According to vdW-DF3-opt1, cubic GeLiZn (No. 216) has a lowest Γ-point phonon frequency excluding acoustic modes (imaginary reported as negative) of 102.2 cm^-1.
According to r²SCAN, tetragonal InLuScZn (No. 139) has a near-Fermi-level density of states (DOS, window half-width ≈ 0.2 eV) of 0.619 states/eV per atom.
According to r²SCAN, tetragonal LuNi₂Sb₂Y (No. 115) (2/2 SL) has a ρ_calc of 8.387 g/cm^3, a mean nearest-neighbour (NN) spacing of 2.710 Å, a lattice parameter a of 4.440 Å, a lattice parameter c of 12.55 Å, a mean Y–neighbor distance (4 nearest neighbors) of 2.732 Å and a mean Lu–neighbor distance (4 nearest neighbors) of 2.704 Å.
At the r²SCAN level, cubic AgAlC₄N₄ (No. 215) (remark: without LO-TO splitting) shows a highest-frequency Γ mode without LO–TO splitting of 2280 cm^-1.
At the r²SCAN level, Ge4S3Te (R3m) shows a lowest Γ-point phonon frequency excluding acoustic modes (imaginary reported as negative) of 46.02 cm^-1.
According to HSE06, rock-salt SSr (No. 225) (under uniaxial strain of +1.6% in the [111] direction, other dimensions fixed) has a theoretical Eg of 3.5 eV. In the lab, unstrained SSr (rock salt, Fm-3m) shows a band gap of 4.3 eV (indirect).
According to r²SCAN, orthorhombic O₈SiTiZr₂ (No. 44) has an orientationally averaged effective hole mass (harmonic average) of 1.761 m_0.
At the r²SCAN level, rhombohedral ordered In₀.₂₅Al₀.₇₅As₀.₂₅Sb₀.₇₅ (No. 160) shows a formation energy from the elements of -0.3 eV atom⁻¹.
At the GGA-PBEsol level, orthorhombic Ni₂O₄Pd (No. 65) (remark: not the ground state) shows an average volume per atom of 10 Å^3/atom.
At the HSE06 level, tetragonal ordered Cd₀.₅Zn₀.₅SiP₂ (No. 82) shows a lattice parameter a of 5.541 Å, a lattice parameter c of 10.51 Å, a ρ_calc of 3.684 g/cm^3, a mean nearest-neighbour (NN) spacing of 2.307 Å and a mean P–neighbor distance (4 nearest neighbors) of 2.364 Å.
At the GGA-PBEsol level, monoclinic ILuMoO₄ (No. 12) shows an elastic Debye temperature θD of 247.2 K.
According to r²SCAN, tetragonal GaRhSr (No. 129) (biaxially strained by +0.75% in the (001) plane) has a lowest Γ-point phonon frequency excluding acoustic modes (imaginary reported as negative) of 92.98 cm^-1.